DFT results

[r2SCAN+rVV10] BP in P63mc, #186, (11-20) face: ionization energy = 5.65 eV